Q: What does r2SCAN+rVV10 give for NbSeI3 (P2/c)?
A: The energy of formation is -0.6 eV per atom.

Task: estimate the r2SCAN result for DyMnC<sub>2</sub> (No. 38) (remark: 4f moments left out).
Answer: largest atomic moment 2.50 μB, magnetisation 0.57 T, size of the spin polarisation at Fermi level 23 % and lead of parallel spins over the best other order 22 meV per magnetic atom

Task: estimate the r2SCAN result for TiAuB (No. 63).
Answer: volume 13 Å³ per atom

Experiment gives Rb3Bi2Br9 (phase not stated) a density of 4.51 g/cm³ (single crystal).
Q: What does r2SCAN+rVV10 give for Rb<sub>3</sub>Bi<sub>2</sub>Br<sub>9</sub> (No. 5)?
A: The density is 4.57 g/cm³ and the cohesive energy is 2.81 eV/atom.